- Al₂Mg₂CaN₄ (Cm, No. 8): r2SCAN effective mass of holes at 2° to the ab-plane normal 0.78 m0, hole effective mass m_h* at 2° from [100] 1.6 m0, hole effective mass along the b axis 2.1 m0
- VCuS₂ (R3m, No. 160): r2SCAN ab-plane hole mass 3.1 m0, hole mass parallel to the c-axis 3.5 m0
- C₇H₆O₂ (P2₁/c, No. 14): r2SCAN+rVV10 hole effective mass m_h* at 3° to the [101] axis 8.6 m0, m*_h (∥ [101̄]) 16 m0
- CsTl2PBr6 (R3m): r2SCAN+rVV10 ab-plane hole mass 2.0 m0, hole mass parallel to the c-axis 0.82 m0
- AgTeF₅ (C2/c, No. 15): r2SCAN hole eff. mass (11° from c) 0.64 m0, effective hole mass along a direction tilted 11° from the normal to the b–c plane 0.76 m0, hole effective mass along the b axis 4.1 m0
- C10H7ClN4 (P-1): r2SCAN+rVV10 hole effective mass m_h* at 25° to the [111] axis 7.6 m0, hole effective mass m_h* at 29° to the [11̄1̄] axis 12 m0, hole effective mass m_h* at 5° to the [111̄] axis 19 m0
- AgTeBr (P2₁/m, No. 11): r2SCAN+rVV10 hole eff. mass (4° from c) 0.64 m0, hole effective mass along the b axis 0.83 m0, effective hole mass along a direction tilted 4° from the normal to the b–c plane 1.0 m0
- C₂₂H₂₄N₂O₆ (P1̄, No. 2): r2SCAN+rVV10 effective mass of holes at 16° to the b-axis 1.3 m0, effective hole mass along a direction tilted 16° from the normal to the b–c plane 2.0 m0
- ordered Na₀.₂Li₀.₈Cl (C2/m, No. 12): r2SCAN hole effective mass along the b axis 2.0 m0, effective hole mass along a direction tilted 4° from the normal to the b–c plane 2.2 m0, hole eff. mass (4° from c) 2.5 m0
- K3Pb2Cl8 (P-1): r2SCAN+rVV10 hole effective mass m_h* at 5° to the [11̄1] axis 7.2 m0, hole effective mass m_h* at 4° to the [11̄1̄] axis 7.3 m0
- TaInSr₂O₆ (C2/m, No. 12): r2SCAN hole eff. mass (2° from c) 1.9 m0, hole effective mass along the b axis 2.1 m0, effective hole mass along a direction tilted 2° from the normal to the b–c plane 5.5 m0
- GaK₆As₃ (P2₁/m, No. 11): r2SCAN+rVV10 effective mass of holes at 3° to the ab-plane normal 1.5 m0, hole effective mass along the b axis 3.3 m0, hole effective mass m_h* at 3° from [100] 3.7 m0
- AgNa₂RbO₂ (Pnnm, No. 58): r2SCAN hole mass parallel to the c-axis 7.1 m0, a-axis hole mass m_h,a 7.5 m0, hole effective mass along the b axis 23 m0
- huntite-type samarium ferroborate: r2SCAN+U ab-plane hole mass 3.0 m0, hole mass parallel to the c-axis 4.5 m0
- ErSmRb₂S₄ (P2/m, No. 10): r2SCAN+rVV10 a-axis hole mass m_h,a 0.63 m0, hole effective mass along the b axis 0.63 m0, effective hole mass along the ab-plane normal 4.1 m0
- CrBrCl (Cm, No. 8): r2SCAN+U+rVV10 hole effective mass m_h* at 3° from [100] 2.9 m0, hole effective mass along the b axis 6.8 m0, effective mass of holes at 3° to the ab-plane normal 26 m0
- BiKCs₂ (P6₃/mmc, No. 194): r2SCAN+rVV10 ab-plane hole mass 1.8 m0, hole mass parallel to the c-axis 1.9 m0
- Ti₂Sr₅N₆ (C2/c, No. 15): r2SCAN hole effective mass m_h* at 23° to the [101] axis 2.2 m0, hole effective mass m_h* at 8° to the [101̄] axis 3.0 m0, hole effective mass along the b axis 3.1 m0
- Cu₂SrRb₃Cl₉ (P3̄m1, No. 164): r2SCAN+rVV10 ab-plane hole mass 2.0 m0, hole mass parallel to the c-axis 6.1 m0
- TiInBa₂S₅ (Cmc2₁, No. 36): r2SCAN+rVV10 a-axis hole mass m_h,a 2.3 m0
- LaAcBiN (P4/nmm): r2SCAN+rVV10 ab-plane hole mass 3.7 m0, hole mass parallel to the c-axis 0.18 m0
- BiAcCs₂S₄ (P2/m, No. 10): r2SCAN+rVV10 a-axis hole mass m_h,a 0.41 m0, effective hole mass along the ab-plane normal 2.0 m0, hole effective mass along the b axis 2.4 m0
- InPtAgO₄ (Imma, No. 74): r2SCAN a-axis hole mass m_h,a 0.80 m0, hole mass parallel to the c-axis 1.6 m0, hole effective mass along the b axis 36 m0
- Sr3PaV2O9 (P1): r2SCAN+U hole effective mass m_h* at 3° from [100] 1.2 m0, hole effective mass m_h* at 3° to the [011̄] axis 9.4 m0, hole effective mass m_h* at 21° to the [011] axis 14 m0
- Ba5(PO4)3F (P63/m): r2SCAN hole mass parallel to the c-axis 4.0 m0
- Tl2CaCeS4 (P2/m): r2SCAN+rVV10 effective mass of holes at 5° to the ab-plane normal 0.37 m0, hole effective mass along the b axis 0.85 m0, hole effective mass m_h* at 5° from [100] 1.6 m0
- C₁₂H₆O₂S₂ (P2₁/c, No. 14): r2SCAN+rVV10 hole effective mass along the b axis 1.4 m0, hole effective mass m_h* at 3° from [100] 2.9 m0
- AcSbS₃ (P2₁/m, No. 11): r2SCAN+rVV10 a-axis hole mass m_h,a 0.45 m0, effective hole mass along the ab-plane normal 1.7 m0, hole effective mass along the b axis 2.2 m0
- C20H24CuN2O4 (P-1): r2SCAN+rVV10 m*_h (∥ [110]) 2.0 m0
- HfTlRbS₃ (P2₁/m, No. 11): r2SCAN+rVV10 hole effective mass m_h* at 4° from [100] 0.26 m0, hole effective mass along the b axis 2.7 m0, effective mass of holes at 4° to the ab-plane normal 6.0 m0
- Am₃ScO₆ (R3̄, No. 148): r2SCAN ab-plane hole mass 7.5 m0, hole mass parallel to the c-axis 26 m0
- MnBiLi₄O₆ (C2, No. 5): r2SCAN+U hole effective mass along the b axis 4.6 m0, effective mass of holes at 16° to the ab-plane normal 4.8 m0, hole effective mass m_h* at 16° from [100] 20 m0